Computed values

compound	case	functional	remark	¹⁷O QCC (C_Q) [MHz]	quadrupolar asymmetry
amorphous InGaZnO4 (cooled at 3 K/ps)	O atom (bonded to 2 In, 1 Ga and 1 Zn at 1.93 to 2.24 Å), defect-free, quenched sample 7	DFT-r2SCAN	such values missed their lab check; a learned potential made the glass	3.16	0.54